DFT results

Task: estimate the HSE06 hybrid DFT result for a Si dangling bond (backed by two C and one N) near the interface of nitrided SiO2 on 4H-SiC(11-20) (0.7 Å into the 4H-SiC from interface 1) (remark: one site in one model).
Answer: net spin moment (charge state -1) 0.00 μB, length of the Si atom's shortest bond, to N (charge state -1) 1.881 Å and intrinsic atomic orbital (IAO) charge of the Si atom (charge state -1) 0.37 e

Task: estimate the r2SCAN meta-GGA result for a Ga atom (bonded to 4 O at 1.82 to 1.90 Å) in low-density non-crystalline InGaZnO4 (mass density 4.75 g/cm³) (sample 8, generated by quenching, no defect introduced) (remark: such values missed their lab check; a learned potential made the glass).
Answer: quadrupole coupling C_Q of ⁷¹Ga -19.4 MHz and field-gradient asymmetry η 0.77